PbSiGe2 (space group Pmn21)
functional: PBEsol
density of states within about 0.2 eV of the Fermi energy: 0.102 states/eV per atom

rutile SnO2 (space group P42/mnm), N substituting for O, under +3% of biaxial strain in the (001) plane, 25% N
functional: PBEsol
cell spin magnetic moment: 1 μ_B
largest atomic spin magnetic moment: 0.309 μ_B

Ga3PAs2 (space group Imm2, #44), (010) slab, d_slab = 17.8 Å
functional: MACE-MPA-0 (machine-learned potential)
surface formation energy: 0.6 J/m2

Fe3Sn (space group P6_3/mmc, #194), bismuth dopant on a tin site, site fraction 1/6
functional: PBEsol
density of states within about 0.4 eV of the Fermi energy: 0.756 states/eV per atom
spin polarisation near the Fermi level: -17.57 %
cell spin magnetic moment: 40.77 μ_B
largest atomic spin magnetic moment: 2.285 μ_B

ordered W0.75Mo0.25S0.5Se1.5 (space group P3m1, #156), chlorine dopant on a sulfur site (next to 3 Mo), site fraction 1/6
functional: PET-OMat-S+D3(BJ) (machine-learned potential)
substitution energy E_sub: 0.5 eV

Sr2PH (space group P3m1, #156), (11-20) slab, d_slab = 6.6 Å
functional: PBEsol
electron affinity χ: 2.2 eV

Sn3GeO8 (space group Cmmm), Ga substituting for Sn (site 1 of 2), 1 in 6
functional: PET-OMat-S (machine-learned potential)
substitution energy E_sub: 1.4 eV

ThCu2, (10-11) film, about 10 Å thick
functional: r2SCAN+SOC
workfunction: 3.2 eV

La8O4SeS7 (space group Pm, #6)
functional: PBEsol
orientationally averaged effective hole mass (harmonic average): 0.944 mₑ
formation energy referenced to the Pnma phases of La2OS2 and La2OSe2: -3.713 meV atom⁻¹

TiMoN (space group I-4m2, #119)
functional: PET-MAD-S 1.6 (machine-learned potential)
remark: without LO-TO splitting
highest phonon wavenumber at q = 0 (without LO–TO splitting): 708 1/cm

ordered GaTe0.25Se0.5S0.25 (space group P3m1, #156), neutral gallium-on-tellurium antisite, pure-element reservoirs, 32-atom supercell
functional: LDA
remark: doubtful: it includes the strain energy of another functional's geometry
E_form: 2.2 eV

chalcopyrite ZnSiP2, (110) slab, d_slab = 9.5 Å
functional: r2SCAN
nearest-neighbor distance averaged over all atoms: 2.245 Å
film thickness (nucleus to nucleus): 8.388 Å
shortest interatomic contact: 2.131 Å